At the HSE06 hybrid DFT level, a C atom occupying an Al lattice site in alpha-aluminum(III) oxide (charge +3, spin 1, about C1 symmetry, nucleus: Al with 6 O at 1.83 to 1.99 Å, 1.85 Å from the atom with the most spin) (remark: the sign means little, as η is near 1) shows a ²⁷Al quadrupolar coupling constant of -2.46 MHz and a nuclear quadrupole coupling asymmetry η of 0.99.

At the HSE06 hybrid DFT level, an As atom occupying a N lattice site in 2H-aluminium nitride (charge +2, spin 1, about Cs symmetry, nucleus: Al with 3 N at 1.84 to 1.86 Å and 1 As at 2.31 Å, 2.31 Å from the atom with the most spin) shows a ²⁷Al quadrupolar coupling constant of 11.5 MHz, a nuclear quadrupole coupling asymmetry η of 0.39, an integrated spin magnetization in the atom's Voronoi volume of 0.021 electrons, a site-projected net spin of s character (PAW sphere) of -0.002 electrons, a PAW-sphere p spin population of the atom of 0.001 electrons and a d-orbital spin population in the atom's PAW sphere of 0.005 electrons.